## InP (space group F-43m) doped with S to 1.2×10²¹ cm⁻³ (6.25% substitution of P), regular array of uncharged dopant atoms, r2SCAN+rVV10-optimized cell of the undoped host, spin-orbit effects omitted
LAK on r2SCAN geometries results
remark: the same calculation in HSE06 missed its lab check; the band is ill-defined at some k-points; the sampled k-points may miss some valleys
EF − EV: 2.409 eV
upward shift of the absorption onset energy: 0.908 eV
m*e,opt: 0.337 m0
unscreened Drude plasma energy: 2.24 eV

## In2O3 in the Ia-3 structure with 3.12% substitution of In by Zr (9.5×10²⁰ cm⁻³), neutral impurity under periodic boundary conditions, site surrounded by 6 O, site-symmetry group 2, cell held at the undoped r2SCAN lattice, without spin-orbit coupling
TASK on r2SCAN geometries results
remark: the same calculation in HSE06 missed its lab check; another form is close in energy, and other methods may prefer it
EF − EV: 3.817 eV
upward shift of the absorption onset energy: 1.162 eV
m*e,opt: 0.405 m0
unscreened Drude plasma energy: 1.80 eV